Calculated properties

Formula; Symmetry; Method; Result
ordered CsNa0.5Li0.5Te; P-4m2; PBEsol; "elastic constant C44 5.95 GPa; Poisson's ratio (Hill average) 0.294; longitudinal speed of sound in a polycrystal 2.595 km/s; transverse speed of sound in a polycrystal 1.403 km/s; elastic Debye temperature 140.2 K"
HfZn3Ga3; R-3m; MACE-MPA-0 (machine-learned potential); "elastic constant C44 41.56 GPa; Poisson's ratio (Hill average) 0.279"
V4Al5; I4/mmm; PET-OMat-S (machine-learned potential); "elastic constant C44 60.83 GPa; Poisson's ratio (Hill average) 0.312; longitudinal speed of sound in a polycrystal 6.865 km/s; transverse speed of sound in a polycrystal 3.587 km/s; elastic Debye temperature 490.4 K"
MgPt5Ag2; I4/mmm; EAM (force field); "elastic constant C44 68.26 GPa; Poisson's ratio (Hill average) 0.383; longitudinal speed of sound in a polycrystal 4.111 km/s; transverse speed of sound in a polycrystal 1.793 km/s; elastic Debye temperature 241.9 K"